{"formula": "C2H8N4O4Se", "sg": "P-1, no. 2", "xc": "HSE06 hybrid DFT", "theoretical least direct gap [eV]": 5.96, "theoretical band gap with spin-orbit coupling [eV]": 5.78}
{"formula": "Y2SiCl2", "sg": "P-3m1, no. 164", "xc": "HSE06 hybrid DFT", "theoretical least direct gap [eV]": 0.82, "theoretical band gap with spin-orbit coupling [eV]": 0.27}
{"formula": "SrNiF5", "sg": "P212121, no. 19", "xc": "HSE06 hybrid DFT", "theoretical least direct gap [eV]": 3.09}
{"formula": "Cs3SrPb2F9", "sg": "P-3m1, no. 164", "xc": "HSE06 hybrid DFT", "theoretical least direct gap [eV]": 5.35, "theoretical band gap with spin-orbit coupling [eV]": 4.34, "theoretical least direct gap with spin-orbit coupling [eV]": 4.40}
{"formula": "Ca6SbSe4", "sg": "Cmcm", "xc": "HSE06 hybrid DFT", "theoretical least direct gap [eV]": 0.31}
{"formula": "C15H21N2P", "sg": "P-1", "xc": "r²SCAN+rVV10", "theoretical least direct gap [eV]": 3.61}
{"formula": "AgMnO4", "sg": "P21/c, no. 14", "xc": "GW (G₀W₀@r²SCAN)", "theoretical least direct gap [eV]": 1.39, "quasiparticle weight at valence top": 0.65, "quasiparticle weight at conduction bottom": 0.63, "theoretical band gap with spin-orbit coupling [eV]": 1.38, "theoretical least direct gap with spin-orbit coupling [eV]": 1.38}
{"formula": "Ba2GeSe4", "sg": "Ama2, no. 40", "xc": "HSE06 hybrid DFT", "theoretical least direct gap [eV]": 2.91, "theoretical band gap with spin-orbit coupling [eV]": 2.60, "theoretical least direct gap with spin-orbit coupling [eV]": 2.88}